formula	case	method	remark	result
amorphous indium zinc oxide with an atomic In:Zn ratio of 1:1	O atom (bonded to 2 In and 2 Zn; 3.58 Å from the defect) at an O vacancy (charge +2; the missing O was bonded to 1 In and 3 Zn; nearest metals In at 1.9 Å, Zn at 2.2 Å, Zn at 2.6 Å, Zn at 3.0 Å and Zn at 3.3 Å)	LAK on r2SCAN geometries	such values missed their lab check; a learned potential made the glass; includes a lasting rearrangement of the glass	nuclear quadrupole coupling constant C_Q of ¹⁷O 2.84 MHz
non-crystalline Ru<sub>36</sub>Al<sub>54</sub>O<sub>10</sub>	melt-and-quench method	PBEsol	its elements have begun to separate, so it may depend on the cell's size; a learned potential made the glass	density of states at the Fermi level 0.46 states/(eV atom)
CHOH* → CH* + OH* on the Sc/Si-terminated ScSi(010) surface (lattice parameters c < a < b)	-	harmonic transition-state theory on rev-vdW-DF2	this method missed its lab check on barriers	lg(k<sub>fwd</sub>/s⁻¹) at 200 °C 12.2; lg(k<sub>fwd</sub>/s⁻¹) at 300 °C 12.4; lg(k<sub>fwd</sub>/s⁻¹) at 400 °C 12.5; log₁₀(k_−1/s⁻¹), reverse step, per site with θ = 1 for each reacting adsorbate, T = 300 °C -7.0
gaseous GeH2(OH2)	name: aquadihydridogermanium	binary-encounter-Bethe (BEB) theory on G0W0 levels//ωB97X-D3(BJ)	not checked against measurements	total EI cross section (70 eV) 7.69 Å²; total EI cross section (100 eV) 7.18 Å²; total EI cross section (200 eV) 5.42 Å²; total EI cross section (500 eV) 3.08 Å²; total EI cross section (1000 eV) 1.84 Å²
dimer-reconstructed Si<sub>0.5</sub>Ge<sub>0.5</sub>(100) bearing OH on Si and H on Ge in all dimers, in an alternating left-right pattern along the row	O atom (bonded to Ru; one of 2 alike) of intact adsorbed RuO4, surface concentration Γ = 0.82 nm⁻²	r2SCAN on r2SCAN+rVV10 geometries	one random arrangement of the alloy; at best metastable, as a reacted form is lower; a bond of the surface opens; less sure, as electrons probably drifted into a level that the hole pulls down	Bader charge on core-ionised O, counting the hole's positive charge -0.44 e; extra electrons in the adsorbate's Bader volumes with the core hole relative to the ground state (overestimate of charge transfer) 0.60
a single Ti adatom at an A step (with a square microfacet) of Pd(111)	-	transition-state theory on PBEsol	the same calculation in r2SCAN+rVV10 missed its lab check on barriers; the adatom is metastable, as it's lower once it enters or rearranges the surface	rate constant k(25 °C) per path for hops along the step's lower edge 24 s⁻¹; rate constant k(100 °C) per path for hops along the step's lower edge 4500 s⁻¹; rate constant k(250 °C) per path for hops along the step's lower edge 1.8e+06 s⁻¹; rate constant k(400 °C) per path for hops along the step's lower edge 4.9e+07 s⁻¹
aqueous-phase oxidative attack of H<sub>2</sub>O<sub>2</sub> on the Ge–Ge bond of a GeH<sub>2</sub>(GeH<sub>3</sub>)-GeH<sub>3</sub> cluster representing germanium	[etchant] = 1 mol/L, no additional explicit waters, single-step oxidation	ωB97M-V/C-PCM//B3LYP-D4	this method missed its lab check	Gibbs free energy of the reactant complex relative to the separated reactants at 25 °C 33.2 kJ/mol; free energy of the product complex with respect to the isolated reactants at 25 °C -326.6 kJ/mol
Ir 6-mer on Si(111) with a complete CH<sub>3</sub> termination of one CH<sub>3</sub> on every top Si atom	lowest total energy among the structures sampled, no cluster-surface reaction	PBEsol	the same calculation in r2SCAN+rVV10 missed its lab check; may include a change of the surface itself; an atom lies within the surface; a much lower form counts as reacted only by a slightly stretched bond; includes the cost of raising sunken adatoms to the surface; a larger cell may hold a lower, longer shape; rests on an intact structure that is metastable against reacting with the surface; a cluster changed between flat and heaped in this method; the flat form isn't level	detachment energy of one atom to an isolated adatom -0.70 eV